{"compound": "GaP", "system": "vacancy-N pair (VP–NP), charge +1, atom: Ga with 1 N at 1.96 Å and 2 P at 2.34 Å, 2.0 Å from the defect", "method": "HSE06 ΔSCF on r2SCAN geometries", "remark": "such values missed their lab check, which had only other elements; one k-point can split like atoms by about 0.3 eV", "core-level Ga 2p binding-energy shift (relative to the perfect crystal) [eV]": 1.18}
{"compound": "a-InGaZnO (In:Ga:Zn = 3:1:1)", "system": "Ga atom (bonded to 5 O at 1.89 to 2.08 Å), defect-free, quenched sample 7", "method": "r2SCAN", "remark": "such values missed their lab check; a learned potential made the glass", "quadrupole coupling C_Q of ⁷¹Ga [MHz]": 8.8, "field-gradient asymmetry η": 0.58}